First-principles data

rev-vdW-DF2 run on bond cleavage in SiH3Cl* giving SiH2Cl* + H* on Si-terminated C54-TiSi2(111) after preadsorption of 5.9 I atoms nm⁻², A = 1.36 nm² (remark: this method missed its lab check on clean surfaces' barriers; the surface itself rearranges; the layer has a lower arrangement that the search missed; the saddle has no imaginary mode on a rigid slab; the layer rearranges into a higher form than its reference, and a lower one may exist) finished: transition-state energy relative to the separately adsorbed products = 0.53 eV
DFT-r2SCAN run on Nb (Im-3m, No. 229), F interstitial migration, rate-limiting transition state for 3D diffusion, F adjacent to 4 Nb finished: lower F vibrational frequency ħω normal to the jump path in a rigid host lattice = 54 meV, vibrational quantum of F for the higher of two modes orthogonal to the reaction coordinate (rigid host) = 54 meV
LAK on r²SCAN geometries run on amorphous In-Ga mixed oxide with a molar In-to-Ga ratio of 1:5, O atom (bonded to 1 In and 3 Ga; 3.59 Å from the defect) at an O vacancy (charge +2; the missing O was bonded to 2 In and 2 Ga; nearest metals Ga at 1.7 Å, Ga at 2.2 Å, In at 2.5 Å, In at 2.9 Å and Ga at 3.1 Å) (remark: such values missed their lab check; a learned potential made the glass; includes a lasting rearrangement of the glass) finished: ¹⁷O QCC (C_Q) = 3.98 MHz
r²SCAN+rVV10 run on antimony cluster of 2 atoms on Ru(0001) precovered with a complete H layer in fcc threefold hollows, unreacted with the surface (remark: this method missed its lab check) finished: relative energy of the upright or heaped isomer with respect to the flat-lying isomer = 2.51 eV
DFT-HSE06 run on monoclinic HfO2 (P21/c), interstitial Ta, in its lowest form at each charge (remark: not checked against measurements) finished: P_min (q = +1, EF at VBM), lowest principal value of the elastic dipole tensor Pij (P > 0 for expansion) = 8.6 eV, elastic dipole tensor, middle principal component, q = +1, EF at VBM, positive if the defect expands the lattice = 21.2 eV, highest principal component of the elastic dipole tensor, P_max (charge state +1, Fermi level at the valence band maximum, positive for expansion of the host) = 22.9 eV
DFT-r2SCAN run on am-InGaZnO4, O atom (bonded to 2 In, 1 Ga and 1 Zn; 2.52 Å from the defect) at an O vacancy holding one H (charge -1; as H on metal; the missing O was bonded to 1 In, 2 Ga and 1 Zn; nearest metals Zn at 1.9 Å, Ga at 1.9 Å, In at 2.5 Å, Ga at 2.9 Å and Ga at 3.1 Å) (remark: not checked against measurements; a learned potential made the glass; it may ionize in a larger cell; metals trap two of the electrons, and in HSE06 such forms are almost never as stable as charge +1; includes a lasting rearrangement of the glass; without the cell's charged background, about 0.2 eV higher per unit of positive charge; with the core hole its sign may differ) finished: ΔEB(O 1s, initial state) with respect to the pristine-film O average = -0.21 eV, O 1s binding energy shift without final-state effects, relative to the same atom in the absence of the defect = -0.01 eV
r²SCAN+rVV10//rev-vdW-DF2 run on cleavage of Si2H6* into SiH3SiH2* + H* on a NbSi2(10-12) slab terminated by Si and pre-covered by 3.9 N(CH3)2 per nm², A = 1.53 nm² (remark: not checked against measurements; the layer rearranges into a higher form than its reference, and a lower one may exist; an adsorbed state may be short-lived; the surface itself rearranges) finished: reaction energy for separately adsorbed reactants and products = -1.23 eV
one-shot HSE06 on r²SCAN+rVV10 orbitals and geometries run on slab model of the monoclinic ZrO2 (001) surface (P21/c, free-standing, 6 cation layers), p(2×1), clean surfaces, 1 substitutional Zn at Zr sites with 1 O vacancy per 54 Å² cell, dopants in the middle of the film (remark: not checked against measurements; the doped film is only metastable) finished: Zn solution energy with wurtzite ZnO as source and monoclinic ZrO2 as sink = 1.637 eV per Zn